Computed values

slab model of the orthorhombic Pca21 HfO2 (001) surface (free-standing, 6 cation layers), polar axis c, 1×2 cell, with 3 × (F⁻ added on the positive face and O replaced by F on the negative face) per 52 Å² cell
functional: HSE06 on r²SCAN+rVV10 geometries
remark: not checked against measurements
ΔE_bulk of the parent phase relative to the m-phase (P21/c): 72.4 meV per cation

hydroxyl-covered MgO(111) bearing 13.1 bridge-bonded OH per nm², Cl atom (bonded to Si; accepting 2 H bonds from O; one of 2 alike) of intact adsorbed SiCl4, coverage 1.09 per nm²
functional: r²SCAN+rVV10
remark: a bond of the surface opens
Cl–Si bond length: 2.29 Å
shortest H···acceptor distance among hydrogen bonds accepted from O: 2.26 Å
height z (z = 0 at the top heavy atom of the adsorbate-free surface): 2.8 Å

splitting of CH3N(CH)N* into co-products CH3NN* and CH* on the (111) face of platinum
functional: harmonic transition-state theory on optB88-vdW//rev-vdW-DF2
remark: the same calculation in rev-vdW-DF2 missed its lab check on barriers
base-10 logarithm of the forward reaction rate constant in s⁻¹ at 200 °C: 6.5
base-10 logarithm of the forward reaction rate constant in s⁻¹ at 300 °C: 7.9
base-10 logarithm of the forward reaction rate constant in s⁻¹ at 400 °C: 8.8
log10 of the site-normalized backward rate constant in s⁻¹ at unit coverages, 300 °C: 0.1

gas-phase reaction AlBr3(C2H4) → AlBr3 + C2H4
functional: PBE0-D3(BJ)
initial-state Al-C bond length for the ligand that is lost: 2.521 Å
total WMBO to the leaving ligand: 0.32
QTAIM charge of the leaving ligand in the reactant: 0.02 e
electronic dissociation energy to unrelaxed fragments: 86 kJ/mol

non-crystalline SiC hydrogenated to 42 at.% H (cell formula Si40C44H60), one HCl molecule, at one cell's lowest site, centred 2.29 Å from the nearest atom of the undisturbed glass, closest contact H to C 1.70 Å
functional: r²SCAN+rVV10
remark: not checked against measurements; the glass is a bond-switching model; for the intact gas, which may also react with the glass
solution energy (relative to the free gas, negative if bound): -0.13 eV
ZPE correction to E_sol: 0.05 eV

a shorted capacitor of polar (Pca21) Hf0.5Zr0.5O2 (001) between W(110) electrodes, 8 cation planes thick, ordered alloy, bcc W strained to fit the film, abrupt single-domain model, polarization counted from cubic fluorite, with 1/2 F added for each outermost cation at its top interface, polarized away from the top interface
functional: PBEsol on r²SCAN+rVV10 geometries
remark: not checked against measurements
change in electron barrier height at the top interface relative to the stoichiometric interface: -0.17 eV

β-SiC, Mn substituting for Si, charge +1, 2 unpaired electrons, no free-carrier scattering, 1e20 defects/cm³
functional: PBEsol (partly with r²SCAN force constants) + T-matrix and Boltzmann transport
remark: the same calculation in r2SCAN missed its lab check on dopants that give free carriers; leaves out scattering by the defect's spin or reorientation; from a small supercell, whose images affect the defect strongly
average defect scattering rate of 2 THz phonons from mass contrast alone: 0.076 ns⁻¹
average defect scattering rate of 3 THz phonons from mass contrast alone: 0.46 ns⁻¹
average defect scattering rate of 4 THz phonons from mass contrast alone: 2.0 ns⁻¹
average defect scattering rate of 6 THz phonons from mass contrast alone: 27 ns⁻¹
average defect scattering rate of 8 THz phonons from mass contrast alone: 81 ns⁻¹
average defect scattering rate of 12 THz phonons from mass contrast alone: 37 ns⁻¹

gas-phase dissociation BH2(OEt) → BH(OEt) + H
functional: ωB97M-V//ωB97X-D3(BJ)
remark: not checked against measurements
bond dissociation energy at 0 K: 4.47 eV

gas-phase dissociative ionization e⁻ + AlF3(SMe2) → AlF2(SMe2) + F⁺ + 2 e⁻
functional: PBE0-D3(BJ)//ωB97X-D3(BJ)
remark: not checked against measurements
thermodynamic energy threshold E_thr at 0 K: 24.19 eV

α-Al2O3, Al monovacancy, in its lowest form at each charge
functional: DFT (r2SCAN)
remark: the supercell may bias an open shell's anisotropy; not checked against measurements
minimum eigenvalue of the elastic dipole tensor P(q = -1), electron chemical potential at the VBM (positive for a defect that expands the host): 3.0 eV
P_2 (principal elastic dipole components ordered P_1 ≤ P_2 ≤ P_3, positive = expansive), q = -1, E_F = E_VBM: 6.7 eV
P_1 in the -1 charge state for E_F = E_v (elastic dipole principal values ordered P_1 ≥ P_2 ≥ P_3, positive for dilatation of the crystal): 6.7 eV

SiO2 on the (001) surface of Si0.5Ge0.5 constrained in plane to the silicon lattice, model's 7 Si atoms bonded to three Si and one Ge in the Si0.5Ge0.5 in a stack
functional: PBEsol on HSE06 geometries
remark: atoms' shifts narrowly missed their lab check; one small model of the interface; the alloy is an ordered stand-in; the frozen core made Si's shifts 12% too large in test molecules
site-averaged Si 2p XPS binding energy shift from the mean peak position inside the Si0.5Ge0.5 (initial-state approximation): -0.24 eV
minimum initial-state Si 2p core-level shift relative to the mean line inside the Si0.5Ge0.5: -0.41 eV
highest initial-state contribution to the Si 2p XPS shift from the mean line inside the Si0.5Ge0.5: -0.04 eV

H3O⁺-assisted Si–O bond cleavage by HF in the low-k organosilicate cluster model Si(CH3)2(OH)-OSiH3 in aqueous solution, 3 further explicit waters, etchant at 1 mol/L, its parts already together, direct path with no adduct
functional: B3LYP-D4/C-PCM
remark: this method missed its lab check
G(top) − G(bottom) at 25 °C for the two points that set the ωB97M-V barrier: 93.0 kJ/mol

pristine Mo(110), reaction [C6H5N]H* + GaMe3 → [C6H5N]GaMe2* + CH4 (GaMe3 = trimethylgallium) at a full inhibitor layer of aniline (bound by aniline → C6H6N* + ½ H2; 2.6 per nm²), 1.54 nm² cell
functional: r²SCAN+rVV10
r‡(H–C) for the reacting atoms: 1.45 Å
r‡(Ga–N) for the reacting atoms: 2.08 Å
r‡(N–H) for the reacting atoms: 1.36 Å
r‡(Ga–C) for the reacting atoms: 2.24 Å

aqueous [VO2(C3H4O4)(H2O)3]⁺, octahedral, singlet, ligand bound by 1 carboxyl O, protonated at carboxyl O ×2; ligand, in any protonation state: malonate
functional: B3LYP-D4/C-PCM with 12 explicit outer waters
average bond distance between V and the carboxyl O of the ligand: 2.282 Å
mean V–O(oxido) bond length: 1.614 Å
average V–O distance to the coordinated water molecules: 2.098 Å
count of donated hydrogen bonds to outer-sphere water: 6
number of hydrogen bonds accepted from outer-sphere water molecules: 4

gas-phase reaction BMe2(acac) → BMe(acac) + Me, acac: acetylacetonato
functional: a collision-limit estimate on ωB97M(2)//PBE0-D3(BJ)
remark: not checked against measurements
upper bound on log10(k∞/s⁻¹) at 200 °C: -7.4
upper bound on log10(k∞/s⁻¹) at 300 °C: -2.8
upper bound on log10(k∞/s⁻¹) at 400 °C: 0.3

wurtzite BeO [P6_3mc, No. 186], H substituting for O, charge +1, no free-carrier scattering, 1e20 defects/cm³
functional: HSE06 (partly with r²SCAN force constants) + T-matrix and Boltzmann transport
remark: the same calculation in r2SCAN missed its lab check on dopants that give free carriers; the defect's scattering is probably a little low
average inverse relaxation time for phonon-defect scattering at 3 THz (force-constant change ΔK only): 0.66 ns⁻¹
average inverse relaxation time for phonon-defect scattering at 4 THz (force-constant change ΔK only): 3.7 ns⁻¹
average inverse relaxation time for phonon-defect scattering at 6 THz (force-constant change ΔK only): 26 ns⁻¹
average inverse relaxation time for phonon-defect scattering at 8 THz (force-constant change ΔK only): 65 ns⁻¹
average inverse relaxation time for phonon-defect scattering at 12 THz (force-constant change ΔK only): 82 ns⁻¹
average inverse relaxation time for phonon-defect scattering at 16 THz (force-constant change ΔK only): 78 ns⁻¹

equilibrium in water between reactants [Ge(OH)5]⁻ + HF and products [GeF(OH)4]⁻ + H2O
functional: ωB97M-V/C-PCM//B3LYP-D4 with no outer waters
remark: not checked against measurements, and ωB97M-V/SMD's mean absolute error on binding constants is 8.1 log units
log_10 K (25 °C): 10.7

Al7BN8 [Cm, No. 8], interstitial O atom, an ordered alloy
functional: DD-RSH-CAM
remark: a lower state may be missing; a charge may not be stable; the guest may have taken a host atom's site; this method missed its lab check
(4+/2+) level relative to the valence band maximum: 0.04 eV
(4+/2+) level's depth below the conduction band minimum: 5.87 eV

the gas-phase dissociative electron attachment e⁻ + GaMe(OH)2 → Ga(OH)2 + CH3⁻
functional: PBE0-D3(BJ)//ωB97X-D3(BJ)
remark: not checked against measurements
thermodynamic energy threshold E_thr at 0 K: 3.21 eV

InP (F-43m) with C on 3.7% of the P sites (7.3×10²⁰ cm⁻³), periodic array of neutral dopants, at the undoped r2SCAN+rVV10 lattice, no spin-orbit coupling
functional: DFT (r2SCAN)
remark: the same calculation in HSE06 missed its lab check
optical band gap widening of the undoped host with the same number of holes in the rigid-band model: 0.359 eV
rigid-band optical mass of the undoped host at the same hole density: 0.517 m_0
unscreened plasmon energy of the undoped host at matched hole density in the rigid-band approximation (RBA): 1.39 eV

otherwise adsorbate-free GaN(11-20) surface, reaction H2(g) + Cl* → H* + HCl(g) (exchange with a surface group; the molecule's H atom bonds to the surface group's Cl atom, and the rest of the molecule stays on the surface) at a surface Ga atom, a neighbouring N bears H, 1.14 nm² cell
functional: rev-vdW-DF2//r²SCAN+rVV10
remark: not checked against measurements
pre-reaction adsorption energy, negative when bound: -0.12 eV
overall reaction energy, from separated reactants to separated products: 1.10 eV
E_rxn with the gaseous product still adsorbed, relative to the separated reactants: 0.47 eV
desorption energy E_des (gaseous product): 0.62 eV

low-density amorphous SiO2, one N2 molecule, at one cell's lowest site, centred 3.19 Å from the nearest atom of the undisturbed glass, closest contact N to O 3.18 Å
functional: r²SCAN on r²SCAN+rVV10 geometries
remark: not checked against measurements; the glass is a bond-switching model
solution energy (relative to the free gas, negative if bound): -0.06 eV

amorphous InGaZnO4 (a-InGaZnO4), Zn atom (bonded to 4 O; 3.77 Å from the defect) at an O vacancy holding one H (charge -1; as H on metal; the missing O was bonded to 3 In; nearest metals In at 1.9 Å, In at 2.0 Å, In at 2.2 Å, Zn at 3.0 Å and In at 3.1 Å)
functional: LAK on r²SCAN geometries
remark: such values missed their lab check; a learned potential made the glass; it may ionize in a larger cell; metals trap two of the electrons, and in HSE06 such forms are almost never as stable as charge +1; the sign means little, as η is near 1
⁶⁷Zn quadrupole coupling constant (C_Q): -16.7 MHz

the gas-phase dissociation SiHFClI → SiHFCl + I
functional: PBE0-D3(BJ)//ωB97X-D3(BJ)
remark: not checked against measurements
bond dissociation energy at 0 K: 3.22 eV